2H-LiNbS2 [#194], carriers: electrons / PBEsol, with HSE06's band energies / share of electron resistivity from LA and TA phonon scattering (nearest 5%): 15 % / electron density-of-states effective mass (HSE06): 1.87 m₀
Li1 Na1 Te1 [#129], carriers: electrons / PBEsol, with HSE06's band energies / share of electron resistivity from LA and TA phonon scattering (nearest 5%): 0.0 % / electron density-of-states effective mass (HSE06): 0.75 m₀
gallium monoselenide [#164], carriers: electrons / PBEsol, with HSE06's band energies / share of electron resistivity from LA and TA phonon scattering (nearest 5%): 10 % / electron density-of-states effective mass (HSE06): 0.15 m₀
Li1 S2 Sm1 [#166], carriers: both / PBEsol, with HSE06's band energies / share of electron resistivity from LA and TA phonon scattering (nearest 5%): 0.0 % / electron density-of-states effective mass (HSE06): 1.10 m₀ / mobility of holes along the most favourable axis, computed using full matrix elements: 40 cm² V⁻¹ s⁻¹ / basal-plane hole mobility (tetragonal, trigonal or hexagonal crystal): 9 cm² V⁻¹ s⁻¹ / hole mobility parallel to the c axis of a uniaxial crystal: 40 cm² V⁻¹ s⁻¹ / p-type weighted mobility μp(md*/m0)^(3/2): 45 cm² V⁻¹ s⁻¹
In1 O2 Rb1 [#194], carriers: electrons / PBEsol, with HSE06's band energies / share of electron resistivity from LA and TA phonon scattering (nearest 5%): 0.0 % / electron density-of-states effective mass (HSE06): 0.30 m₀
Cs1 Lu1 O2 [#166], carriers: electrons / PBEsol, with HSE06's band energies / share of electron resistivity from LA and TA phonon scattering (nearest 5%): 0.0 % / electron density-of-states effective mass (HSE06): 1.17 m₀